First-principles data

LAK on r2SCAN geometries run on amorphous InGaZnO4 (cooled at 3 K/ps), In atom (bonded to 5 O; 3.27 Å from the defect) at interstitial H (charge -1; as H on metal; nearest metals Zn at 1.8 Å, In at 2.0 Å, In at 2.4 Å, Ga at 2.7 Å and Ga at 2.7 Å) (remark: such values missed their lab check, which had only other elements; a learned potential made the glass; usually not the lowest form at this charge) finished: ¹¹⁵In quadrupolar coupling constant C_Q = -210 MHz
r2SCAN run on amorphous In-Ga oxide (In:Ga = 3:1), In atom (bonded to 5 O; to 6 O without the defect; 2.45 Å from the defect) at an O vacancy (charge 0; the missing O was bonded to 3 In and 1 Ga; nearest metals Ga at 1.5 Å, In at 1.8 Å, In at 2.4 Å, In at 3.3 Å and Ga at 3.3 Å) (remark: such values missed their lab check, which had only other elements; a learned potential made the glass) finished: ¹¹⁵In quadrupolar coupling constant C_Q = 137 MHz, asymmetry η_Q of the quadrupole coupling tensor = 0.28
HSE06 on r2SCAN geometries run on amorphous In2O3 (a-In2O3), In atom (bonded to 5 O at 2.09 to 2.17 Å) (the higher in coupling of 2 such), quenched sample no. 3, free of defects (remark: such values missed their lab check, which had only other elements; a learned potential made the glass) finished: ¹¹⁵In quadrupolar coupling constant C_Q = 134 MHz
r2SCAN run on amorphous 2:1:1 indium-gallium-zinc oxide, In atom (neighbours O at 2.05, 2.13, 2.26, 2.28 and 2.40 Å; H at 1.83 Å; nearest metal Ga at 3.05 Å; 1.83 Å from the defect) at an O vacancy holding one H (charge +1; as H on metal; the missing O was bonded to 3 In and 1 Zn; nearest metals In at 1.9 Å, In at 2.2 Å, In at 2.3 Å, Ga at 3.5 Å and Zn at 3.5 Å) (remark: such values missed their lab check, which had only other elements; a learned potential made the glass; includes a lasting rearrangement of the glass) finished: ¹¹⁵In quadrupolar coupling constant C_Q = -283 MHz, asymmetry η_Q of the quadrupole coupling tensor = 0.85
LAK on r2SCAN geometries run on amorphous In-Ga oxide (In:Ga = 2:1), In atom (bonded to 6 O at 2.06 to 2.37 Å), defect-free, quenched sample 1 (remark: such values missed their lab check, which had only other elements; a learned potential made the glass) finished: ¹¹⁵In quadrupolar coupling constant C_Q = -240 MHz
r2SCAN with semicore states run on amorphous 10:1:1 indium-gallium-zinc oxide, In atom (bonded to 5 O at 2.06 to 2.21 Å) (the 2nd highest in coupling of 3 such), quenched sample no. 1, free of defects (remark: such values missed their lab check, which had only other elements; a learned potential made the glass) finished: ¹¹⁵In quadrupolar coupling constant C_Q = -190 MHz